Simulation summary

When tetragonal IrFe2W [I-4m2] is calculated with r2SCAN, the W 5d contribution to N(EF) in states per eV per W atom is 0.58, the Fe 3d contribution to N(EF) in states per eV per Fe atom is 0.80 and the Ir 5d contribution to N(EF) in states per eV per Ir atom is 0.44. When orthorhombic Ag3RhSr4 [Pmm2] is calculated with r2SCAN, the Sr 4d contribution to N(EF) in states per eV per Sr atom is 0.51, the Rh 4d contribution to N(EF) in states per eV per Rh atom is 0.48 and the Ag 4d contribution to N(EF) in states per eV per Ag atom is 0.028. When Y2Pt4Al3 [Cmce] is calculated with r2SCAN, the Y 4d contribution to N(EF) in states per eV per Y atom is 0.74, the Pt 5d contribution to N(EF) in states per eV per Pt atom is 0.19 and the Al 3p contribution to N(EF) in states per eV per Al atom is 0.38. We ran r2SCAN on rhombohedral Nb2O3F3 [R-3m] and found that its Nb 4d contribution to N(EF) in states per eV per Nb atom is 1.13, its O 2p contribution to N(EF) in states per eV per O atom is 0.038 and its F 2p contribution to N(EF) in states per eV per F atom is 0.028. When orthorhombic SnPdMg3 [Pmma] is calculated with r2SCAN, the Pd 4d contribution to N(EF) in states per eV per Pd atom is 0.083, the Sn 5s contribution to N(EF) in states per eV per Sn atom is 0.063 and the Sn 5p contribution to N(EF) in states per eV per Sn atom is 0.43. We ran r2SCAN on cubic Co2MnMg3 [Fd-3m] and found that its Mn 3d contribution to N(EF) in states per eV per Mn atom is 0.48 and its Co 3d contribution to N(EF) in states per eV per Co atom is 1.01. We ran r2SCAN on orthorhombic VTa3 [Cmcm] and found that its Ta 5d contribution to N(EF) in states per eV per Ta atom is 0.84 and its V 3d contribution to N(EF) in states per eV per V atom is 0.91. When Pt2AlCrO8 [Immm] is calculated with r2SCAN, the Pt 5d contribution to N(EF) in states per eV per Pt atom is 0.45, the Al 3p contribution to N(EF) in states per eV per Al atom is 0.016, the Cr 3d contribution to N(EF) in states per eV per Cr atom is 0.53 and the O 2p contribution to N(EF) in states per eV per O atom is 0.27. We ran r2SCAN on tetragonal Sc5As4S [I4/m] and found that its Sc 3d contribution to N(EF) in states per eV per Sc atom is 0.34, its As 4s contribution to N(EF) in states per eV per As atom is 0.001, its As 4p contribution to N(EF) in states per eV per As atom is 0.057 and its S 3p contribution to N(EF) in states per eV per S atom is 0.033. We ran r2SCAN on tetragonal AuVHf2N [P4/mmm] and found that its Hf 5d contribution to N(EF) in states per eV per Hf atom is 0.49, its V 3d contribution to N(EF) in states per eV per V atom is 0.35, its Au 5d contribution to N(EF) in states per eV per Au atom is 0.12 and its N 2p contribution to N(EF) in states per eV per N atom is 0.033. We ran r2SCAN on monoclinic Ir4La5Ca [C2/m] and found that its Ca 3d contribution to N(EF) in states per eV per Ca atom is 0.21, its La 5d contribution to N(EF) in states per eV per La atom is 0.48, its La 4f contribution to N(EF) in states per eV per La atom is 0.044 and its Ir 5d contribution to N(EF) in states per eV per Ir atom is 0.17. We ran r2SCAN on orthorhombic FeY [Pnma] and found that its Y 4d contribution to N(EF) in states per eV per Y atom is 0.57 and its Fe 3d contribution to N(EF) in states per eV per Fe atom is 0.73.